- gas-phase reaction Se(SiMe3)2 + H2O → Se(SiMe3)(OH) + SiHMe3: r²SCAN-D4//PBE0-D3(BJ) (remark: not checked against measurements; the barrier from the reactants' complex may be much higher) activation enthalpy at 298 K (one step, from separated reactants) 364.2 kJ/mol
- polar orthorhombic (Pca21) HfO2, (111) film at +2% biaxial strain: DFT-LDA (remark: not checked against measurements) mean static permittivity (at fixed strain) 23.1, static permittivity normal to the film (at fixed strain) 21.6, mean optical permittivity 5.15, static permittivity along the long axis a (at fixed strain) 20.3, static permittivity along b (at fixed strain) 25.8, static permittivity along the polar axis c (at fixed strain) 23.2
- gas-phase reaction GeCl3(NEt2) → GeHCl3 + EtN=CHMe: PBE0-D3(BJ) magnitude of the transition state's imaginary frequency 891 cm-1, C-H distance in the transition state (breaking bond) 1.767 Å, Ge-N distance in the transition state (breaking bond) 1.918 Å, Ge-H distance in the transition state (forming bond) 1.721 Å
- BN (space group F-43m), O on N's site next to a vacancy of N, charge 0: r2SCAN meta-GGA (remark: such values missed their lab check) initial-state N 1s binding-energy shift from the perfect crystal (mean over 3 atoms 2.4 Å from the defect's centre) 0.10 eV, initial-state N 1s binding-energy shift from the perfect crystal (mean over 4 atoms 2.5 Å from the defect's centre, the lower in value of 2 sorts there) 0.15 eV, initial-state N 1s binding-energy shift from the perfect crystal (mean over 2 atoms 2.5 Å from the defect's centre, the higher in value of 2 sorts there) 0.28 eV, initial-state N 1s binding-energy shift from the perfect crystal (mean over 2 atoms 2.7 Å from the defect's centre) -0.13 eV, initial-state N 1s binding-energy shift from the perfect crystal (mean over 2 atoms 4.7 Å from the defect's centre) -0.48 eV